We ran HSE06 on the Vac_Ge–H_i pair in Ge (at the measured lattice, charge 0, spin 1/2, about Cs symmetry, nucleus: H with 1 Ge at 1.54 Å, part of the defect, 2.75 Å from the atom with the most spin) (remark: probably depends on the cell's size; sensitive to the k-mesh; rough, as it's sensitive to the k-mesh) and found that its principal ¹H hyperfine value (smallest in size) is -3.05 MHz, its principal ¹H hyperfine value (middle in size) is 3.60 MHz and its principal ¹H hyperfine value (largest in size) is -4.16 MHz. We ran HSE06 on the F_O–H_i pair in zircon (ZrSiO4) (charge +1, spin 1/2, about C1 symmetry, nucleus: H with 1 O at 0.99 Å, part of the defect, 2.83 Å from the atom with the most spin) (remark: this charge is never the stable one) and found that its principal ¹H hyperfine value (smallest in size) is 2.59 MHz, its principal ¹H hyperfine value (middle in size) is 2.80 MHz and its principal ¹H hyperfine value (largest in size) is 11.5 MHz.